We ran PBE on BaPbZr2O6 [P4/mmm] and found that its calculated band gap is 3.26 eV.